Computed values

Formula	Symmetry	System	Method	Remark	Substitution energy E_sub [eV]
ordered Sn0.5Ge0.5S0.25Se1.75	No. 6	B replacing Ge (BGe) (next to 2 S and 4 Se), 1 in 4	SevenNet-l3i5+D3(BJ) (machine-learned potential)	-	0.9
MnS4Sc2	No. 12	N replacing S (NS) (4-fold site), 1 in 16	HSE06 hybrid DFT	doubtful: it includes the strain energy of another functional's geometry	2.8
Au3LiNa2	No. 194	Mg replacing Na (MgNa), 1 in 12	r2SCAN meta-GGA	-	0.1
cubic STO	-	Zn replacing Ti (ZnTi), 1 in 8	r²SCAN+rVV10	-	9.2
N4ScZr4	No. 87	P replacing N (PN), 1 in 16	SevenNet-l3i5 (machine-learned potential)	-	1.9
Ni4Ti3	No. 148	Be replacing Ni (BeNi) (14-fold site), 1 in 16	SevenNet-0 (machine-learned potential)	-	0.3
CoRuTaZn	No. 216	Fe replacing Ru (FeRu), 1 in 8	HSE06 hybrid DFT	-	1.9
LiAuC2	P-6m2	Ag substituting for Au, 1 in 12	r²SCAN-L	doubtful: it includes the strain energy of another functional's geometry	0.5
GeLa3Pt3	No. 2	Sb replacing Ge (SbGe), 1 in 4	SevenNet-0 (machine-learned potential)	-	0.0
InNi2Np2	No. 127	Ga replacing In (GaIn), 1 in 6	MACE-MPA-0 (machine-learned potential)	not the ground state	-0.4
Cd6STe5	No. 21	Se replacing Te (SeTe) (site 1 of 3), 1 in 20	HSE06 hybrid DFT	doubtful: it includes the strain energy of another functional's geometry	-0.3
ordered MgSe0.5Te0.5	No. 8	Cu replacing Mg (CuMg) (site 4 of 4), 1 in 16	PET-OMat-S (machine-learned potential)	-	2.3
orthorhombic PZO	-	Sn replacing Pb (SnPb) (8-fold site), 1 in 8	SevenNet-0+D3(BJ) (machine-learned potential)	-	-0.1
Hf3O	No. 182	N replacing O (NO), 1 in 6	r2SCAN meta-GGA	-	1.6
ordered Ga0.625Al0.375P0.75As0.25	No. 8	Pb replacing Al (PbAl) (next to 3 As and 1 P), 1 in 6	TM	doubtful: it includes the strain energy of another functional's geometry	2.3
FeHf6In2	No. 189	Zn replacing In (ZnIn), 1 in 6	r2SCAN meta-GGA	doubtful	0.4
Al5Cu2	No. 166	In replacing Al (InAl) (next to 12 Al), 1 in 35	PET-OMAD-S (machine-learned potential)	-	0.8
OZr3	No. 167	Pb replacing Zr (PbZr), 1 in 24	HSE06 hybrid DFT	-	1.4
SrMg2PtIn	I4mm	Ag substituting for In, 1 in 5	PET-MAD-S 1.6 (machine-learned potential)	-	0.3
BiMnO5V	No. 1	Cr replacing Mn (Cr_Mn), 1 in 4	r²SCAN+rVV10	doubtful: it includes the strain energy of another functional's geometry	0.2
Ga2LaRu2	No. 139	Pt replacing Ru (PtRu), 1 in 10	r²SCAN+D3(BJ)-ATM	-	-1.9
Al2AsSb	I-42d	Pb substituting for Al, 1 in 20	DFT (PBEsol)	-	1.5
Mo3Nb4Rh	No. 47	W replacing Nb (WNb) (next to 4 Mo and 4 Rh), 1 in 16	PET-MAD-S 1.6 (machine-learned potential)	-	0.6
A15 Mo3Sn	Pm-3n	Ga substituting for Sn, 1 in 8	DFT (PBEsol)	-	-0.8